Formula; Case; Theory; Remark; Result
clean C54-TiSi2(001) slab; F atom (bonded to Si) of intact adsorbed SiF2, coverage 0.64 per nm²; r²SCAN ΔSCF on r²SCAN+rVV10 geometries; "its lab check passed, but had no case like this; the thin slab distorts; the surface is metastable, as it has a lower form; a bond of the surface opens"; EB(F 1s) (EF = 0, calibrated to one experimental line) 686.00 eV
clean Si0.5Ge0.5(100)-p(2×2) with buckled dimers; "F atom (in F5W; bonded to W; F-W 1.86 Å) of reacted WF6 (split into F5W (on Ge and Si) and F (on Si)), coverage 0.82 per nm²"; PBEsol ΔSCF on r²SCAN+rVV10 geometries; "its lab check passed, but had no case like this; one random arrangement of the alloy; other products may be lower; less sure, as electrons probably drifted into a level that the hole pulls down"; F 1s core ionization energy (relative to the vacuum level of the surface with no adsorbate, calibrated using one experimental peak) 689.53 eV
AlN(0001) slab with a mixed top termination of 75% Al–NH2 and 25% Al–NH3; "F atom (in ClF, which has no bond to the surface; bonded to Cl) of reacted ClF3 (split into ClF2 (with no bond to the surface) and F (on H)), coverage 1.00 per nm²"; HSE06 ΔSCF on r²SCAN+rVV10 geometries; "its lab check passed, but had no case like this; the slab has an unscreened polarization field; the slab's own field lowers the top's lines by roughly 0.55 eV against the substrate's; other products may be lower; less sure, as electrons probably drifted into a level that the hole pulls down"; F 1s core ionization energy (relative to the vacuum level of the surface with no adsorbate, calibrated using one experimental peak) 687.99 eV
hydroxylated monoclinic HfO2(001), with 7.6 bridging OH per nm²; F atom (bonded to Hf of the surface) of reacted F2 (split into 2 × F (on Hf)), coverage 0.95 per nm²; r²SCAN ΔSCF on r²SCAN+rVV10 geometries; "its lab check passed, but had no case like this; other products may be lower"; F 1s core ionization energy (relative to the vacuum level of the surface with no adsorbate, calibrated using one experimental peak) 688.57 eV